DFT results

With detailed balance with unit sticking on optB88-vdW//rev-vdW-DF2, we obtain for Al(CH3)2F on Mo(111) (remark: the same calculation in rev-vdW-DF2 missed its lab check on binding energies) a log10 of the desorption rate constant in s⁻¹ at 200 °C of -11.8, a log10 of the desorption rate constant in s⁻¹ at 300 °C of -6.5 and a log10 of the desorption rate constant in s⁻¹ at 400 °C of -2.8.

Calculations on Cu(hfac)2 adsorbed on Al-terminated θ-CuAl2(001) (hfac: hexafluoroacetylacetonate) with detailed balance with unit sticking on r²SCAN+rVV10//rev-vdW-DF2 (remark: the same calculation in rev-vdW-DF2 missed its lab check on binding energies) yield a log10 of the desorption rate constant in s⁻¹ at 200 °C of -49.5, a log10 of the desorption rate constant in s⁻¹ at 300 °C of -37.4 and a log10 of the desorption rate constant in s⁻¹ at 400 °C of -28.9.

Calculations on CpH on the Al/Ni-terminated NiAl(110) surface with detailed balance with unit sticking on r²SCAN+rVV10//rev-vdW-DF2 (remark: the same calculation in rev-vdW-DF2 missed its lab check on binding energies) yield a log10 of the desorption rate constant in s⁻¹ at 200 °C of 8.3, a log10 of the desorption rate constant in s⁻¹ at 300 °C of 9.9 and a log10 of the desorption rate constant in s⁻¹ at 400 °C of 11.1.

With detailed balance with unit sticking on RPBE//rev-vdW-DF2, we obtain for BH2Cl on Rh(211) (remark: the same calculation in rev-vdW-DF2 missed its lab check on binding energies) a log10 of the desorption rate constant in s⁻¹ at 200 °C of -0.1, a log10 of the desorption rate constant in s⁻¹ at 300 °C of 2.9 and a log10 of the desorption rate constant in s⁻¹ at 400 °C of 4.9.